At the r²SCAN+rVV10 level, NaBaBi (P-62m, hexagonal) shows a quadrupole coupling size (Ba) of 50.0 MHz and a highest NQR line (Ba) of 25.0 MHz.
At the r²SCAN level, scandium(III) sulfide (R-3c, rhombohedral) shows a quadrupole coupling size (S) of 5.17 MHz and a highest NQR line (S) of 2.60 MHz.